Computed values

We ran HSE06 on r2SCAN+rVV10 geometries on tetragonal (P42/nmc) Hf0.5Zr0.5O2 co-doped with La on 6.25% and Y on 6.25% of the cation sites, with compensating vacancies on 3.12% of the O sites (σ = 0, single SQS configuration, Hf14Zr14La2Y2O62) (remark: not checked against measurements) and found that its calculated bandgap energy (counting any defect levels) is 5.74 eV.

When tetragonal (P42/nmc) ZrO2 with Dy on 12.5% of the cation sites and compensating vacancies on 3.12% of the O sites (stress-free, one quasi-random Zr28Dy4O62 cell) is calculated with HSE06 (remark: not checked against measurements; the tetragonal cell is distorted, and is tetragonal only on average; 4f levels left out), the calculated bandgap energy (counting any defect levels) is 5.58 eV.